DFT results

| compound | space group | system | method | remark | result |
|---|---|---|---|---|---|
| wurtz-stannite Ag2CdSiS4 | - | - | DFT-PBEsol | - | electron effective mass m* 0.18 m₀ |
| ordered FeTe1.5Se0.5 | Pm, No. 6 | - | DFT-HSE06 | - | theoretical widest gap in the density of states around EF 1.245 eV; theoretical highest occupied to lowest unoccupied eigenvalue gap 1.245 eV |
| Ta4 W5 | I4/mmm, No. 139 | substitutional Nb on the W site (Nb_W) (next to 8 W), substitution level 1/15 | r²SCAN+SOC | - | ΔE_sub 0.1 eV |
| MgGeAsP | I212121 | - | PET-OMAD-S (machine-learned potential) | - | Debye temperature from elastic wave velocities 317.1 K |
| ordered Hg0.5Zn0.5S | - | (110)-oriented slab, ~8 Å thick, indexed on the ordered crystal's axes, outermost S replaced by Te | DFT-PBEsol | - | electron affinity χ 3.9 eV |
| Co1 Pd1 Zr4 (101) surface | P4/mcc, No. 124 | film thickness 8.3 Å | DFT-r2SCAN | - | average nearest-neighbor distance 2.612 Å; film thickness measured between the outermost atomic centers 6.925 Å; shortest interatomic distance 2.472 Å |
| As2 Ga4 N1 Sb1 (100) surface | I-42m, No. 121 | film thickness 11.0 Å | DFT-HSE06 | - | theoretical bandgap energy 0.0 eV |
| iron(III) oxide bromide | P2/c, No. 13 | neutral missing Fe atom (v_Fe), 24-site supercell | DFT-HSE06 | - | theoretical widest gap in the density of states around EF 0.836 eV; theoretical highest occupied to lowest unoccupied eigenvalue gap 0.000 eV; net spin magnetization integrated over the cell 2 μB; maximum local spin moment 4.105 μB |
| Cd3 Mg2 S1 Se4 (11-20) surface | R3m, No. 160 | film thickness 8.4 Å | HISS | - | electron affinity χ 3.7 eV |
| Cu2 Ge4 Ta1 Ti1 | P4mm, No. 99 | - | r²SCAN+D3(BJ)-ATM+SOC | - | density of states within about 0.4 eV of the Fermi energy 0.230 states/eV per atom |
| MgLa2ZrO6 | P21/c | Sr substituting for La, 1 in 8 | HLE17 | - | net spin magnetization integrated over the cell 1.003 μB; maximum local spin moment 0.076 μB |
| Ti6N2O | P-31m | neutral Ti vacancy, 27-atom cell, from the pure elements | OFR2 | doubtful: it includes the strain energy of another functional's geometry | E_f 3.6 eV |